r2SCAN gives triclinic YScCuS2Te2O14 [No. 1] a V/N of 12.8 Å3/atom.

GAM gives monoclinic Ti4Ta4W3(110) [No. 12] (8.9 Å film) a DOS near E_F (about ±0.2 eV) of 1.313 states/eV per atom.

r2SCAN+rVV10 gives Al substituting for Fe in L12 Ni3Fe [Pm-3m] (1 in 8) a ΔE_sub of -1.10 eV.

PET-MAD-S 1.6 (machine-learned potential) gives Bi substituting for Ti in 1T-TiTe2 [P-3m1] (1 in 9) (remark: doubtful: it includes the strain energy of another functional's geometry) a ΔE_sub of 2.60 eV.

r2SCAN+rVV10 predicts that Sn substituting for Ga in NbCo2Ga [Fm-3m] (1 in 8) has a DOS near E_F (about ±0.4 eV) of 0.201 states/eV per atom, a spin polarisation near the Fermi level of 85.22 %, a net μ_spin per cell of 17 μB and a largest local magnetic moment (spin contribution) of 1.219 μB.

PBEsol gives tetragonal YScCu(110) [No. 107] (9.4 Å film) a specific surface energy of 1.13 J/m2.

optPBE-vdW predicts that hexagonal YVN2(11-20) [No. 194] (4.6 Å film) (remark: doubtful: it includes the strain energy of another functional's geometry) has a specific surface energy of 1.98 J/m2.

AM05 gives neutral interstitial C (C_i) in tetragonal Hf4ZrCN4 [No. 107] (50-atom cell) a DOS near E_F (about ±0.4 eV) of 0.255 states/eV per atom.

r2SCAN gives ScCu2O4 [C2/c] (remark: doubtful: the cell's symmetry or starting geometry may have kept it from a lower structure) an a of 7.676 angstrom and a c-axis length of 5.429 angstrom.

r2SCAN gives Au at the Pd position (Au_Pd) (site 1 of 2) in D022 VPd3 [No. 139] (1 in 24) (remark: doubtful) a net μ_spin per cell of 9.357 μB.

r2SCAN gives tetragonal FrK2CrO4 [No. 121] a largest local magnetic moment (spin contribution) of 0.810 μB.

PBEsol+U predicts that orthorhombic Mg2CdZnO4 [No. 65] has a m_e* of 0.21 mₑ.

WC gives tetragonal FeCo5Ni2(100) [No. 139] (8.7 Å film) a DOS near E_F (about ±0.2 eV) of 1.320 states/eV per atom, a spin polarisation near the Fermi level of -75.64 % and a largest local magnetic moment (spin contribution) of 2.962 μB.

LDA predicts that β-cristobalite-type germanium dioxide(110) [No. 122] (7.2 Å film) has a VBM depth below vacuum of 8.20 eV.

LDA predicts that monoclinic ordered Sn0.5Ge0.5O [No. 7] (remark: doubtful: it includes the strain energy of another functional's geometry) has a heat of formation of -1.41 eV/atom.

LDA gives monoclinic Zr2Ti2Te3Se4S [No. 6] (remark: doubtful: it includes the strain energy of another functional's geometry) a ΔE_mix vs. P2/m ZrTiSe2S2 and P2/m ZrTiTe2Se2 of 8.361 meV/atom.